{"compound": "LaYPd2", "space_group": "P4/mmm", "system": "neutral Pd-on-Y antisite, 32-atom simulation cell", "method": "hybrid DFT (HSE06)", "DOS near EF (about ±0.4 eV) [states/eV per atom]": 0.536}
{"compound": "Pd13Au3", "space_group": "Amm2", "method": "hybrid DFT (HSE06)", "DOS near EF (about ±0.4 eV) [states/eV per atom]": 1.044}
{"compound": "CoCuSnBi", "space_group": "P3m1", "system": "neutral vacancy on the Bi sublattice, 36-atom simulation cell", "method": "DFT-PBEsol", "DOS near EF (about ±0.4 eV) [states/eV per atom]": 0.681}
{"compound": "Y4BS3", "space_group": "Cmmm", "method": "r²SCAN+SOC", "DOS near EF (about ±0.4 eV) [states/eV per atom]": 0.265}
{"compound": "Co2AlSiGe2", "space_group": "P-4m2", "method": "hybrid DFT (HSE06)", "DOS near EF (about ±0.4 eV) [states/eV per atom]": 0.337}
{"compound": "AlGe13C2", "space_group": "P1", "system": "well-separated dopants", "method": "GFN1-xTB (tight binding)", "DOS near EF (about ±0.4 eV) [states/eV per atom]": 0.161}
{"compound": "Ti3Hf2C2N3", "space_group": "C2", "method": "DFT-PBEsol", "DOS near EF (about ±0.4 eV) [states/eV per atom]": 0.338}
{"compound": "Nb2CuAl3", "space_group": "P63/mmc", "system": "Pd substituting for Cu, 16.7% Pd", "method": "hybrid DFT (HSE06)", "DOS near EF (about ±0.4 eV) [states/eV per atom]": 0.245}
{"compound": "CoPdO3", "space_group": "R-3", "system": "neutral Co interstitial, 40-atom simulation cell", "method": "SCAN+rVV10", "DOS near EF (about ±0.4 eV) [states/eV per atom]": 0.661}
{"compound": "SrAuSi", "space_group": "P-3m1", "system": "Ca substitutional on Sr, 1 out of 18", "method": "DFT-PBEsol", "DOS near EF (about ±0.4 eV) [states/eV per atom]": 0.626}
{"compound": "BaLaTi2O6", "space_group": "P4/mmm", "method": "MVS", "DOS near EF (about ±0.4 eV) [states/eV per atom]": 0.271}
{"compound": "TaReSi", "space_group": "P31m", "method": "rev-vdW-DF2", "DOS near EF (about ±0.4 eV) [states/eV per atom]": 0.571}
{"compound": "TiCr3C2Si2", "space_group": "P3m1", "system": "Cl substitutional on C (next to 3 Cr and 3 Ti), 1 out of 8", "method": "OFR2", "DOS near EF (about ±0.4 eV) [states/eV per atom]": 0.688, "spin polarization near EF [%]": 9.03, "highest spin magnetic moment among all atomic sites [μB]": 1.168}
{"compound": "Rh7In", "space_group": "Fm-3m", "system": "Ag substitutional on In, 1 out of 4", "method": "DFT (r2SCAN)", "DOS near EF (about ±0.4 eV) [states/eV per atom]": 1.098}
{"compound": "La4YSe5", "space_group": "I4/mmm", "method": "DFT (r2SCAN)", "DOS near EF (about ±0.4 eV) [states/eV per atom]": 0.568}
{"compound": "ordered Mg0.5Zn1.5Y", "space_group": "P-3m1", "method": "DFT (r2SCAN)", "DOS near EF (about ±0.4 eV) [states/eV per atom]": 0.475}